DFT results

r2SCAN ΔSCF on r2SCAN+rVV10 geometries gives a surface N atom (bonded to 5 Ti, and to Si of the adsorbate; 0.3 Å above the adsorbate-free surface's top heavy atom) beside the adsorbed product of the step SiMe3(NHSiMe3) → SiMe3* + NHSiMe3* on clean TiN(100) (θ = 0.86 nm⁻²) (remark: its lab check passed, but had no case like this; the program warned about the relaxation's electronic state; the product may have lower forms) a N 1s binding energy (referenced to the Fermi level, calibrated to one measured line) of 397.62 eV, a XPS chemical shift of N 1s from the substrate component of 0.40 eV, an initial-state contribution to the N 1s core-level shift relative to the substrate peak of 0.08 eV and a N 1s core-level shift from the substrate line (final-state part only) of 0.32 eV.
r2SCAN ΔSCF on r2SCAN+rVV10 geometries gives an N atom (in N2O; bonded to N and O) of reacted N2O (turned into CH3N2O (with CH3 from the slab, on Si)) on CH3-terminated Si(111) (one CH3 per surface Si atom) (θ = 0.87 nm⁻²) (remark: other products may be lower; less sure, as electrons probably drifted into a level that the hole pulls down) a N 1s BE (vs. E_vac of the adsorbate-free surface, one-point calibration to experiment) of 404.70 eV.
HSE06 ΔSCF on r2SCAN+rVV10 geometries gives a surface N atom (bonded to 3 Ga, and to N of the adsorbate; 0.1 Å below the adsorbate-free surface's top heavy atom) beside intact adsorbed N2O on clean GaN(10-10) (θ = 1.01 nm⁻²) (remark: its lab check passed, but had no case like this) a N 1s BE (vs. E_vac of the adsorbate-free surface, one-point calibration to experiment) of 402.97 eV and a XPS chemical shift of N 1s from the substrate component of 1.18 eV.
r2SCAN ΔSCF on r2SCAN+rVV10 geometries predicts that an N atom (bonded to 2 N, and to W of the surface) of intact adsorbed benzotriazole on bare W(110) (coverage 0.88 per nm²) (remark: its lab check passed, but had no case like this) has a N 1s binding energy (referenced to the Fermi level, calibrated to one measured line) of 399.13 eV.
PBEsol ΔSCF on r2SCAN+rVV10 geometries predicts that a surface N atom (bonded to 3 Si; 2.0 Å below the adsorbate-free surface's top heavy atom; N-Si 1.74 to 1.76 Å) beside intact adsorbed aniline on bare (10-10) face of beta-Si3N4 (θ = 0.76 nm⁻²) (remark: its lab check passed, but had no case like this; at best metastable, as a reacted form is lower; a bond of the surface opens) has a N 1s BE (vs. E_vac of the adsorbate-free surface, one-point calibration to experiment) of 403.14 eV and a XPS chemical shift of N 1s from the substrate component of -0.52 eV.
PBEsol ΔSCF on r2SCAN+rVV10 geometries gives an N atom (bonded to 2 C and Ta, and to Ni of the surface) of intact adsorbed Ta(NtBu)(NEt2)3 on bare NiSi(010), in the setting Pnma, whose b is the shortest axis (coverage 0.44 per nm²) (remark: its lab check passed, but had no case like this; the thin slab distorts; the surface is metastable, as it has a lower form) a N 1s binding energy (referenced to the Fermi level, calibrated to one measured line) of 398.67 eV.
PBEsol ΔSCF on r2SCAN geometries gives an N atom (bonded to 5 Ta at 2.02 to 2.46 Å; 3.5 Å from the defect's centre; in the electrode's outer plane) at Al on Hf's site (3.2 Å into the monoclinic HfO2(001) from the electrode's outer plane) in a stack of monoclinic HfO2(001) film with TaN(001) top and bottom electrodes (remark: atoms' shifts narrowly missed their lab check; one small model of the interface; the stack has a lower, rebuilt form; includes a wider rearrangement of the stack; atoms move off their sites) a N 1s BE (vs. EF, calibrated to one measured line) of 397.95 eV, a shift in the nitrogen 1s binding energy from its average in the interior of the electrode in the structure without the defect of -0.06 eV, a N 1s core-level shift in the initial-state approximation, relative to the average for atoms inside the electrode in the absence of the defect of -0.15 eV and a screening contribution to the N 1s binding-energy shift, referenced to the average inside the electrode of the defect-free stack of 0.09 eV.
PBEsol ΔSCF on r2SCAN+rVV10 geometries predicts that an N atom (in C3H8N; bonded to 2 C, and to Ti of the surface) of reacted Ti(NEtMe)4 (split into C9H24N3Ti (on Si and Ti) and C3H8N (on Ti)) on pristine (001) facet of C54-type TiSi2 (θ = 0.64 nm⁻²) (remark: its lab check passed, but had no case like this; the thin slab distorts; the surface is metastable, as it has a lower form; other products may be lower) has a N 1s binding energy (referenced to the Fermi level, calibrated to one measured line) of 397.75 eV.
HSE06 ΔSCF on r2SCAN+rVV10 geometries gives a surface N atom (bonded to 2 H and Al, and to Ti of the adsorbate; 0.1 Å above the adsorbate-free surface's top heavy atom) beside the adsorbed product of the step N-H* + TiCl4 → N-TiCl3* + HCl on (10-10)-oriented AlN whose outermost Al atoms each carry one NH2 and whose outermost N atoms each carry one H (θ = 1.08 nm⁻²) (remark: its lab check passed, but had no case like this; the product may have lower forms) a N 1s BE (vs. E_vac of the adsorbate-free surface, one-point calibration to experiment) of 402.41 eV and a XPS chemical shift of N 1s from the substrate component of 1.47 eV.
r2SCAN ΔSCF on r2SCAN+rVV10 geometries gives an N atom (in H3N2; bonded to H and N, and to 2 Cu of the surface) of the adsorbed product of the step N2H4 → NHNH2* + H* (N2H4 dissociates at a bond to H) on bare Cu(110) (coverage 0.93 per nm²) (remark: the product may have lower forms) a N 1s binding energy (referenced to the Fermi level, calibrated to one measured line) of 398.77 eV.
PBEsol ΔSCF on r2SCAN+rVV10 geometries predicts that an N atom (in C6H18N3Zr; bonded to 2 C and Zr; one of 2 alike) of the adsorbed product of the step O-H* + Zr(NMe2)4 → O-Zr(NMe2)3* + HNMe2 on hydroxylated β-Ga2O3(010) at a terminal OH coverage of 5.8 nm⁻² and a bridging OH coverage of 5.8 nm⁻² (θ = 0.73 nm⁻²) (remark: its lab check passed, but had no case like this; the product may have lower forms) has a N 1s BE (vs. E_vac of the adsorbate-free surface, one-point calibration to experiment) of 402.26 eV.
PBEsol ΔSCF on r2SCAN geometries gives an N atom (bonded to 6 Ti at 1.97 to 2.46 Å; 2.1 Å from the defect's centre; 4.0 Å into the electrode from the electrode's other outer plane) at interstitial O (3.2 Å into the electrode from the electrode's outer plane) in a stack of non-crystalline HfO2 confined between the (001) faces of two TiN electrodes (remark: atoms' shifts narrowly missed their lab check; one small model of the interface; the stack has a lower, rebuilt form) a N 1s BE (vs. EF, calibrated to one measured line) of 396.66 eV, a shift in the nitrogen 1s binding energy from its average in the interior of the electrode in the structure without the defect of -0.70 eV, a N 1s core-level shift in the initial-state approximation, relative to the average for atoms inside the electrode in the absence of the defect of -0.44 eV and a screening contribution to the N 1s binding-energy shift, referenced to the average inside the electrode of the defect-free stack of -0.26 eV.
PBEsol ΔSCF on r2SCAN+rVV10 geometries predicts that an N atom (bonded to 2 C and Si; N-C 1.46 to 1.47 Å, N-Si 1.72 Å) of intact adsorbed SiH2(NEt2)2 on Ru(0001) fully covered with fcc-site H (θ = 0.63 nm⁻²) (remark: its lab check passed, but had no case like this; at best metastable, as a reacted form is lower) has a N 1s binding energy (referenced to the Fermi level, calibrated to one measured line) of 398.19 eV.
r2SCAN ΔSCF on r2SCAN+rVV10 geometries predicts that an N atom (in C8H24HfN4; bonded to 2 C and Hf, and to Ge of the surface) of reacted Hf(NMe2)4 (turned into C8H24ClHfN4 (with Cl from the slab, on Ge)) on (2×1)-reconstructed Ge(100) surface with each dimer atom capped by one Cl (θ = 0.78 nm⁻²) (remark: its lab check passed, but had no case like this; other products may be lower) has a N 1s BE (vs. E_vac of the adsorbate-free surface, one-point calibration to experiment) of 404.35 eV.
RPBE ΔSCF on r2SCAN+rVV10 geometries gives a surface N atom (bonded to 2 Ta, and to C of the adsorbate; 0.8 Å above the adsorbate-free surface's top heavy atom) beside reacted CF2 (split into C (on N and Ta) and 2 × F (on Ta)) on bare cubic TaN(100), distorted (coverage 0.65 per nm²) (remark: its lab check passed, but had no case like this; the thin slab distorts; the surface is metastable, as it has a lower form; the slab is probably too thin, so it may be 0.4 eV off; other products may be lower) a N 1s binding energy (referenced to the Fermi level, calibrated to one measured line) of 397.32 eV and a XPS chemical shift of N 1s from the substrate component of -1.13 eV.
r2SCAN ΔSCF on r2SCAN+rVV10 geometries predicts that an N atom (in C6H18N3Ti; bonded to 2 C and Ti, and to Ir of the surface; one of 2 alike) of the adsorbed product of the step Ti(NMe2)4 → Ti(NMe2)3* + NMe2* on bare Ir(111) (coverage 0.98 per nm²) (remark: its lab check passed, but had no case like this; the product may have lower forms) has a N 1s binding energy (referenced to the Fermi level, calibrated to one measured line) of 398.58 eV.
PBEsol ΔSCF on r2SCAN+rVV10 geometries predicts that an N atom (in C6H16NSi; bonded to 2 C and Si) of reacted SiH3(NiPr2) (split into C6H16ClNSi (with Cl from the slab, with no bond to the surface) and H (on Ge)) on Si0.5Ge0.5(100)-(2×1):Cl with one Cl per dimer atom (θ = 0.82 nm⁻²) (remark: its lab check passed, but had no case like this; one random arrangement of the alloy; other products may be lower) has a N 1s BE (vs. E_vac of the adsorbate-free surface, one-point calibration to experiment) of 403.42 eV.
PBEsol ΔSCF on HSE06 geometries gives an added N atom (bonded to 1 N at 1.56 Å, 2 Al at 1.90 to 2.02 Å and 1 Zn at 2.15 Å; 1.1 Å into the amorphous Al2O3 from the interface) at an O vacancy with 2 N in place of 2 O beside it (charge +2; 0.6 Å into the amorphous Al2O3 from the interface) in a stack of amorphous Al2O3 film on amorphous InGaZnO4 (remark: atoms' shifts narrowly missed their lab check; one small model of the interface; includes a wider rearrangement of the stack; an unsure alignment; atoms move off their sites) a core-level N 1s binding energy (on a scale that puts the mean O 1s line of the amorphous Al2O3 at 531 eV, calibrated to one measured line of each element) of 398.02 eV.
PBEsol ΔSCF on r2SCAN+rVV10 geometries gives an N atom (in a molecule with no bond to the surface; bonded to 2 C and Si; accepting an H bond from O) of intact adsorbed SiMe3(NEt2) on OH-terminated amorphous Al2O3 (7.2 OH nm⁻²) (θ = 0.90 nm⁻²) (remark: its lab check passed, but had no case like this; one small patch, and a learned potential made the glass; the surface is metastable, as it has a lower form) a N 1s BE (vs. E_vac of the adsorbate-free surface, one-point calibration to experiment) of 403.69 eV.
HSE06 ΔSCF on r2SCAN+rVV10 geometries gives an N atom (bonded to 2 C and Al, and to Hf of the surface) of intact adsorbed Al(NMe2)3 on OH-terminated amorphous HfO2 (6.7 OH nm⁻²) (θ = 0.84 nm⁻²) (remark: its lab check passed, but had no case like this; one small patch, and a learned potential made the glass; at best metastable, as a reacted form is lower) a N 1s BE (vs. E_vac of the adsorbate-free surface, one-point calibration to experiment) of 402.97 eV.
HSE06 ΔSCF on r2SCAN+rVV10 geometries predicts that an N atom (bonded to 2 C and Al; accepting an H bond from O; one of 3 alike) of intact adsorbed Al(NEt2)3 on hydroxylated α-cristobalite SiO2(101) (single silanols, 4.9 OH/nm²) (θ = 0.61 nm⁻²) (remark: its lab check passed, but had no case like this; at best metastable, as a reacted form is lower) has a N 1s BE (vs. E_vac of the adsorbate-free surface, one-point calibration to experiment) of 403.09 eV.
r2SCAN ΔSCF on r2SCAN+rVV10 geometries predicts that an N atom (in H3N2; bonded to H and N, and to 2 Ni of the surface) of the adsorbed product of the step N2H4 → NHNH2* + H* (N2H4 dissociates at a bond to H) on adsorbate-free Ni(111) (θ = 1.20 nm⁻²) (remark: the product may have lower forms) has a N 1s binding energy (referenced to the Fermi level, calibrated to one measured line) of 398.92 eV.
r2SCAN ΔSCF on r2SCAN+rVV10 geometries predicts that an N atom (bonded to H, C and Si, and to Mo of the surface; one of 2 alike) of intact adsorbed SiH2(NHtBu)2 on bare Mo(110) (coverage 0.65 per nm²) (remark: its lab check passed, but had no case like this; at best metastable, as a reacted form is lower) has a N 1s binding energy (referenced to the Fermi level, calibrated to one measured line) of 398.78 eV.
r2SCAN ΔSCF on r2SCAN+rVV10 geometries predicts that an N atom (in N2; bonded to N) of reacted N2O (split into N2 (on Pt) and O (on Pt)) on bare Pt(111) (coverage 0.94 per nm²) (remark: other products may be lower) has a N 1s binding energy (referenced to the Fermi level, calibrated to one measured line) of 399.39 eV.
PBEsol ΔSCF on r2SCAN+rVV10 geometries predicts that an N atom (bonded to 2 C and Hf, and to Zn of the surface) of intact adsorbed HfCp(NMe2)3 on hydroxylated wurtzite ZnO(0001), with 5.6 bridging OH per nm² (coverage 0.92 per nm²) (remark: its lab check passed, but had no case like this; the slab has an unscreened polarization field; partly dissociated, with a bond stretched by over 18%; the slab's own field lowers the top's lines by roughly 0.2 eV against the substrate's; a bond of the surface opens) has a N 1s BE (vs. E_vac of the adsorbate-free surface, one-point calibration to experiment) of 401.24 eV.
r2SCAN ΔSCF on r2SCAN+rVV10 geometries predicts that an N atom (bonded to 2 C and Ta; one of 5 alike) of intact adsorbed Ta(NMe2)5 on hydroxylated m-ZrO2(-111) at a bridging OH coverage of 4.5 nm⁻² (θ = 0.75 nm⁻²) (remark: its lab check passed, but had no case like this; at best metastable, as a reacted form is lower; a bond of the surface opens) has a N 1s BE (vs. E_vac of the adsorbate-free surface, one-point calibration to experiment) of 401.66 eV.
HSE06 ΔSCF on r2SCAN+rVV10 geometries predicts that an N atom (in C8H23N2Si; bonded to 2 C and Si, and to Ga of the surface) of reacted SiH2(NEt2)2 (turned into C8H23N2Si (with H from the slab, on Ga and O)) on OH-terminated amorphous InGaZnO4 (6.9 OH nm⁻²) (θ = 0.43 nm⁻²) (remark: its lab check passed, but had no case like this; one small patch, and a learned potential made the glass; the surface is metastable, as it has a lower form; other products may be lower) has a N 1s BE (vs. E_vac of the adsorbate-free surface, one-point calibration to experiment) of 403.80 eV.
r2SCAN ΔSCF on r2SCAN+rVV10 geometries gives a surface N atom (bonded to 2 H and Si, and to Hf of the adsorbate; level with the adsorbate-free surface's top heavy atom; one of 2 alike) beside intact adsorbed HfBr4 on a-Si2N2O whose surface holds 1.7 NH2, 3.4 OH and 3.4 NH per nm² (θ = 0.85 nm⁻²) (remark: its lab check passed, but had no case like this; one small patch, and a learned potential made the glass; the surface is metastable, as it has a lower form) a N 1s BE (vs. E_vac of the adsorbate-free surface, one-point calibration to experiment) of 404.38 eV, a XPS chemical shift of N 1s from the substrate component of 2.18 eV, an initial-state contribution to the N 1s core-level shift relative to the substrate peak of 1.55 eV and a N 1s core-level shift from the substrate line (final-state part only) of 0.63 eV.
r2SCAN ΔSCF on r2SCAN+rVV10 geometries predicts that an N atom (in C6H18N3Ti; bonded to 2 C and Ti) of the adsorbed product of the step Ti(NMe2)4 → Ti(NMe2)3* + NMe2* on bare Ta(110) (coverage 0.81 per nm²) (remark: its lab check passed, but had no case like this; the product may have lower forms) has a N 1s binding energy (referenced to the Fermi level, calibrated to one measured line) of 398.04 eV.
r2SCAN ΔSCF on r2SCAN+rVV10 geometries predicts that an N atom (in H3N2; bonded to H and N, and to Ga of the surface) of the adsorbed product of the step N2H4 → NHNH2* + H* (N2H4 dissociates at a bond to H) on clean GaAs(110) (θ = 0.74 nm⁻²) (remark: its lab check passed, but had no case like this; the product may have lower forms) has a N 1s BE (vs. E_vac of the adsorbate-free surface, one-point calibration to experiment) of 403.29 eV.